Calculated properties

With ωB97M-V/C-PCM//B3LYP-D4, we obtain for the aqueous oxidation of the Si-P bond of SiH2(OH)-PH2 (a cluster model of phosphorus-doped silicon) by H2O2 with F⁻ (3 further explicit waters, etchant at 1 mol/L, its parts already together, an alternative to the lowest path found, multistep oxidation) (remark: this method missed its lab check) a Gibbs free energy barrier at 25 °C (largest rise from the reactants or any preceding minimum) of 78.4 kJ/mol. With DFT-HSE06, we obtain for a nearest-neighbor Ti(Al)–H(i) pair in wurtzite AlN in P63mc (charge +1, spin 1/2, about Cs symmetry, nucleus: N with 3 Al at 1.88 to 1.89 Å and 1 Ti at 2.07 Å, 2.07 Å from the atom with the most spin) (remark: this charge is never the stable one) an isotropic part of the nitrogen-14 hyperfine tensor of -3.13 MHz, a ¹⁴N dipolar HFCC A_dip (A∥ = A_iso + 2A_dip) of 1.47 MHz, a CQ(¹⁴N) of 0.25 MHz, an EFG asymmetry parameter η of 0.79, a spin-up minus spin-down electron count in the atom's Voronoi cell of 0.028 electrons and a s-orbital spin population in the atom's PAW sphere of -0.001 electrons. Calculations on Ag migration by the vacancy mechanism in TaN in P-62m (on Ta's site, paired with a vacancy of Ta) with DFT-r2SCAN (remark: not checked against measurements; may not be converged with the cell's size) yield an impurity–vacancy binding energy (positive if attractive) of 0.24 eV. With BEEF-vdW on rev-vdW-DF2 geometries, we obtain for an ordered monolayer of the sulfonic acid C10H5F17O3S (R-SO3H → RSO3* + H*, R = 1H,1H,2H,2H-perfluorodecyl, H* on a surface anion) on uncoated rutile-phase GeO2(110) (3.74 molecules/nm², 2 per cell) (remark: this kind of calculation missed its lab check; sensitive to the slab's thickness; such changes were mostly too negative) a vacuum level shift ΔE_vac on coating, excluding band bending of -0.09 eV. Calculations on a Fe(Hf) center in HfZrO4 in Pc (spin magnetic moments of 4 and 5 μB in charge states +2 and +1, respectively, metastable in charge state +2) with DFT-HSE06 (remark: the same atoms are lower as another defect; may be a broken-symmetry spin state; the spin is unsure; the host also self-traps holes; from an extrapolated curve; such barriers missed their lab check, and real ones can be far lower) yield an activation barrier for capture of a hole at charge +1, Marcus model of 0.12 eV. With HISS, we obtain for a nearest-neighbor O(C)–v(C) pair in 4H-SiC (C_h–C_k site pair, M(q = +1) = 1 μ_B, M(q = 0) = 0 μ_B) (remark: from an extrapolated curve; such barriers missed their lab check, and real ones can be far lower) a classical thermal barrier for hole capture from the 1D configuration-coordinate model, starting charge state 0 of 2.39 eV. With r2SCAN+rVV10, we obtain for the etch step F2(g) → F (on the site's own Si and its neighbour Si) + F (on the site's own Si), with the surface's Si-Si parted (the first reaction of F2 near the Si-Si back bond of (*Si)(*SiF)SiF2; once the site has reacted with 1 F2) on (110) surface of silicon with every outermost atom terminated by a single fluorine atom (1.25 nm² slab model) (remark: this method missed its lab check on barriers; another bond may react more easily) an intrinsic activation barrier (referenced to the adsorbed reactants) of 0.05 eV, a transition state energy ETS referenced to the free reactants of -0.12 eV, an energy barrier for the reverse reaction of 7.08 eV and a ΔE‡_overall (maximum of Ej − Ei with state j after state i) of 0.05 eV. Calculations on the product complex of the gas-phase reaction Ru(C2H5)Cp(CO)2 + Si(OH)3(Si(OH)3) → Ru(Si(OH)3)(C2H5)(CO)2 + Si(OH)3(cyclo[CHCHCHCHCH]) (singlet; second reactant: a molecular model of an oxygen vacancy, which is an Si-Si bond; surface modeled: silica) with r2SCAN-D4//ωB97X-D3(BJ) (remark: not checked against measurements) yield a ΔH(298 K) relative to separated reactants of -36.0 kJ/mol. Calculations on thermally driven ALD of WSi2 on Si-terminated tetragonal-phase WSi2(112) with W((CH3)3CN)2(N(CH3)2)2 in the first half-cycle and SiH3Cl in the second (doses: 10 Pa for 2 s then 100 Pa for 10 s, with 5 s purges) with a mean-field microkinetic model on optB88-vdW//rev-vdW-DF2 (worse than guessing on published processes) (remark: this model missed its lab check; growth from the precursor alone may be false; the model has no sink for the precursor's carbon, so any that stays limits growth; saturation is unsure, as dense layers rebuild the surface; no growth of WSi2, with solid Si3N4 favoured; that may be false, as this functional puts deposition too far uphill; not yet steady) yield a net Si atom uptake per ALD cycle at 300 °C of 0.022 atoms/nm² and a net W atom uptake per ALD cycle at 300 °C of 0.011 atoms/nm². With rev-vdW-DF2 on r2SCAN+rVV10 geometries, we obtain for a single Ta adatom on free-standing pristine monolayer 1H-MoS2 under 6% biaxial tensile strain (remark: not checked against measurements; the top is a crossing of two electronic states; a trap on the path costs more to leave) a through-plane migration barrier across the sheet from the landing site of 1.33 eV. With DFT-PBEsol, we obtain for the band of the bend of OH bonded to Ga and In (mixed with the bend of OH bonded to Ga; the lower in wavenumber of 2 such; one mode per cell) at the reacting site after the step O-AlCl2* + H2O → O-AlCl(OH)* + HCl (earlier: AlCl3 monomer binds at O-H and loses Cl as HCl) on a-InGaZnO4 (6.9 OH/nm²) (A_cell = 1.2 nm²) (remark: such values missed their lab check in r2SCAN+rVV10; one small patch, and a learned potential made the glass; the product may have lower forms) a wave number (harmonic) of 893 cm^-1. With harmonic transition-state theory on optB88-vdW//rev-vdW-DF2, we obtain for AlCl* dissociation to Al* + Cl* on O-precovered (8.9 nm⁻²) Al/Rh-terminated RhAl(110) (lateral cell area: 1.01 nm²) (remark: the same calculation in rev-vdW-DF2 missed its lab check on clean surfaces' barriers; the surface itself rearranges; the saddle has no imaginary mode on a rigid slab; the layer rearranges into a higher form than its reference, and a lower one may exist; may include a further rebuilding of the surface) a log10(k_rev/s⁻¹) at 300 °C, per site at unit coverages of 4.2. With a mean-field microkinetic model on RPBE//rev-vdW-DF2 (worse than guessing on published processes), we obtain for MeCpRh(CHD)/O3/H2 thermal ALD of Rh on Rh(100) (doses: 10 Pa for 2 s then 100 Pa for 10 s then 100 Pa for 10 s, with 5 s purges, chd: 1,3-cyclohexadiene) (remark: this model missed its lab check; the model has no sink for the precursor's carbon, so any that stays limits growth; saturation is unsure, as dense layers rebuild the surface; etching; that may be false, as this functional puts deposition too far uphill; the outcome rests on a by-product's vapour pressure, which is very unsure; etching may be this functional's error) a net Rh atom uptake per ALD cycle at 400 °C of -2.5 atoms/nm². With rev-vdW-DF2//r2SCAN+rVV10, we obtain for the etch step (*NH)2(*O)Si(OH) + H2O(g) + H2O(g) → (*NH)(*O)Si(OH)2 + *NH2 + H2O(g) (H2O breaking the Si-N back bond, with a second H2O as the proton's relay) on amorphous Si2N2O terminated with 1.7 NH2, 3.4 OH and 3.4 NH groups per nm² (1.18 nm² slab cell, reaction at the Si with starting bonds of 1.62 and 1.66 Å to O and 1.70 and 1.73 Å to N, of which the 1.73 Å one is cleaved) (remark: r2SCAN+rVV10 missed its lab check on barriers; its edge-sharing tetrahedra may be unusually reactive; one patch of a glass that a learned potential made; one site of one small amorphous model; the surface is metastable, as it has a lower form) an intrinsic activation barrier (referenced to the adsorbed reactants) of 1.35 eV, a transition state energy ETS referenced to the free reactants of -0.05 eV and a backward activation energy Ea,b (adsorbed products as reference) of 1.31 eV. Calculations on an Ag(i) center in 2H-MoTe2 with DD-RSH-CAM yield a d_min(Ag–Te), q = +1 of 2.83 angstrom and a d_min(Ag–Te), q = 0 of 2.83 angstrom. Calculations on gaseous InCpMe2 (name: (cyclopentadienyl)dimethylindium) with binary-encounter-Bethe (BEB) theory on Hartree-Fock orbitals with an ωB97M-V threshold (remark: this method missed its lab check) yield a peak value of the total electron ionisation cross-section Q_ion of 21.4 Å². With RPBE//rev-vdW-DF2, we obtain for an adlayer of OH on Al/Cu-terminated η2-CuAl(001) (axes b < c < a) (1.23 nm² cell) (remark: not checked against measurements; the surface itself rearranges; lies above a mixture of thinner and denser layers in rev-vdW-DF2) a mean formation energy per adsorbate at 2.4 per nm², against H2O(g) and H2(g) of -1.13 eV. With DD-r2SCAN, we obtain for a nearest-neighbor N(O)–Zr(Ga) pair in monoclinic Ga2O3 (ground-state configuration in each charge state) (remark: the pair may not be bound; its two charges lie on unlike sites or axes; not checked against measurements) an E(+1/0) - E_VBM of 2.53 eV, a dε(+1/0)/dP, referenced to the VBM of 3 meV/GPa and a pressure dependence of the (+1/0) level depth below EC, d(EC − ET)/dP of 41 meV/GPa. With r2SCAN-D4/SMD//B3LYP-D4, we obtain for the aqueous cleavage of the Si-O bond of Si(OH)2-O in the ring Si(OH)2O(SiH2O)4 (a cluster model of SiO2) by HF with HCl (3 additional explicit water molecules, 1 M preassociated etchant, associative pathway) (remark: this method missed its lab check; in ωB97M-V/SMD it lies below a neighboring minimum, so is no barrier from that side) a Gibbs free energy change from the isolated reactants to the second transition state (hydrogen transfer) at 25 °C of 34.7 kJ/mol. Calculations on the ligand transfer F* + CCl4 → Cl* + CFCl3, which hands Cl to a top Si atom (originally bonded to 3 O and 1 F) on amorphous SiO2 with 4.1 F per nm² (1.45 nm² cell) with r2SCAN+rVV10 (remark: one patch of a glass that a learned potential made; the surface is metastable, as it has a lower form) yield a Cl-Si distance of the newly formed bond in the product of 2.01 angstrom. With HSE06 ΔSCF on r2SCAN geometries, we obtain for a nearest-neighbor Lu(Hf)–F(i) pair in monoclinic HfO2 (charge -2, atom: O with 2 Hf at 2.00 to 2.08 Å, 1 Lu at 2.22 Å, 1 F at 2.31 Å and 1 O at 2.43 Å, 2.2 Å from the defect) (remark: such values missed their lab check) an O 1s binding energy shift with respect to the corresponding site in the pristine bulk of -1.11 eV and an O 1s BE shift referenced to the mean over O sites in the pristine host of -1.37 eV. With transition-state theory on PBEsol with r2SCAN+rVV10's prefactor, we obtain for a single Hf adatom at a B step (with a triangular microfacet) of Ag(111) (remark: the same calculation in r2SCAN+rVV10 missed its lab check on barriers; the adatom is metastable, as it's lower once it enters or rearranges the surface) a k_edge per path for hopping along the step foot (T = 25 °C) of 2e+06 s⁻¹, a k_edge per path for hopping along the step foot (T = 100 °C) of 3.1e+07 s⁻¹, a k_edge per path for hopping along the step foot (T = 250 °C) of 7.1e+08 s⁻¹ and a k_edge per path for hopping along the step foot (T = 400 °C) of 4e+09 s⁻¹. With DFT-HSE06, we obtain for a near-interface O vacancy complexed with 2 H atoms at o-Hf0.5Zr0.5O2(100)/a-SiO2 (orthorhombic Hf0.5Zr0.5O2 side, distance to interface 1 = 3.0 Å) (remark: one site in one model; a nearby site is lower; a lower state of another sort isn't counted; the passivant doesn't stay bonded at the defect; its depth differs with its charge; not checked against measurements) a binding energy (positive if bound) relative to 2 separate atoms of interstitial H 6.2 Å into the orthorhombic Hf0.5Zr0.5O2 (Fermi level at the VBM of orthorhombic Hf0.5Zr0.5O2) of 0.03 eV and a binding energy (positive if bound) relative to 2 separate atoms of interstitial H 6.2 Å into the orthorhombic Hf0.5Zr0.5O2 (Fermi level at mid-gap of orthorhombic Hf0.5Zr0.5O2) of 0.03 eV. Calculations on As on Te's site next to In on Cd's site in zinc-blende CdTe in F-43m (charge 0, atom: In with 1 As at 2.59 Å and 3 Te at 2.87 Å, part of the defect) with HSE06 ΔSCF on r2SCAN geometries (remark: such values missed their lab check, which had only other elements) yield an In 3d binding energy minus that of indium substituting for cadmium in charge state +1 of -0.59 eV. With ωB97M-V//ωB97X-D3(BJ), we obtain for the gas-phase protolysis TaH3Cp2 + CH3C(O)OH → TaH2(CH3C(O)O)Cp2 + H2 (remark: this method missed its lab check on activation energies; part of the path wasn't followed, so the barrier may be higher) an enthalpy barrier at 298 K with respect to the free reactants on the singlet potential energy surface of 85.0 kJ/mol. With DFT-r2SCAN, we obtain for an O atom (bonded to 1 In and 3 Zn; 2.95 Å from the defect) at an O vacancy (charge 0; the missing O was bonded to 1 In and 2 Zn; nearest metals Zn at 1.6 Å, Zn at 1.6 Å, In at 1.9 Å, Zn at 3.3 Å and Zn at 3.4 Å) in amorphous In-Zn oxide (In:Zn = 1:2) (remark: not checked against measurements; a learned potential made the glass; with the core hole its sign may differ) an O 1s binding energy shift without final-state effects, relative to the O average in the defect-free film of 0.27 eV and an O 1s binding energy shift in the initial-state approximation, relative to the same atom without the defect of 0.04 eV. Calculations on the third transition state in the aqueous cleavage of the Si-Si bond of SiF3-SiH2PH2 (a cluster model of phosphorus-doped silicon) by OH⁻ (3 further explicit waters, etchant at 1 mol/L, associative path; at this point: 2 H transfers) with ωB97M-V/SMD//B3LYP-D4 yield a charge of the central Si in Knizia's intrinsic atomic orbital scheme of 2.10 e and an IAO partial charge of the leaving silicon atom of -0.20 e. Calculations on an O atom (bonded to 4 In; 3.02 Å from the defect) at an O vacancy holding one H (charge +1; as H on metal; the missing O was bonded to 2 In and 1 Ga; nearest metals Ga at 1.8 Å, In at 2.2 Å, In at 2.3 Å, In at 3.6 Å and Ga at 3.7 Å) in In-Ga-Zn oxide (amorphous, 3:2:1 metal atomic ratio) with LAK on r2SCAN geometries (remark: such values missed their lab check; a learned potential made the glass) yield a ¹⁷O quadrupole coupling constant (C_Q) of 1.21 MHz. Calculations on a nearest-neighbor Ca(Zr)–Ta(Zr) pair in monoclinic ZrO2 in P21/c (charge 0, spin 1/2, about C1 symmetry, nucleus: Zr with 7 O at 2.07 to 2.22 Å, 2.22 Å from the atom with the most spin) with r2SCAN on HSE06 geometries (remark: this charge is never the stable one; the isotropic part is numerically unsure by about 3 MHz; the isotropic part lacks core polarization; in a test radical the isotropic part was over 25% off the all-electron value) yield an isotropic hyperfine parameter a for zirconium-91 of 9.66 MHz. With r2SCAN+rVV10 on rev-vdW-DF2 geometries, we obtain for an ordered monolayer of the phosphonic acid C18H39O3P (R-PO(OH)2 → RPO3H* + H*, R = octadecyl, H* on a surface anion) on bare tetragonal SrTiO3(001), TiO2-ended (2.2 molecules/nm², 2 per cell) (remark: not checked against measurements) an average reaction energy per adsorbate (uncoated surface and gas as reference, negative = favourable) of -4.59 eV. With LAK on r2SCAN geometries, we obtain for a Ga atom (bonded to 5 O; to 4 O without the defect; 3.72 Å from the defect) at interstitial H (charge +1; as a hydroxyl; nearest metals Ga at 2.5 Å, In at 2.7 Å, In at 2.9 Å, Zn at 3.1 Å and Ga at 3.1 Å) in amorphous In-Ga-Zn oxide (In:Ga:Zn = 2:3:1) (remark: such values missed their lab check; a learned potential made the glass) a NQCC C_Q for Ga-71 of 10.9 MHz. With LAK on r2SCAN geometries, we obtain for an O atom (bonded to 4 In; 3.64 Å from the defect) at interstitial H (charge -1; as a hydroxyl; nearest metals In at 2.6 Å, In at 3.0 Å, In at 3.0 Å, In at 3.3 Å and In at 3.3 Å) in amorphous In-Zn-O with In:Zn = 5:1 (remark: such values missed their lab check; a learned potential made the glass; the structure isn't a minimum in HSE06; it may ionize in a larger cell; metals trap two of the electrons, and in HSE06 such forms are almost never as stable as charge +1; includes a lasting rearrangement of the glass) a ¹⁷O quadrupole coupling constant (C_Q) of 0.99 MHz.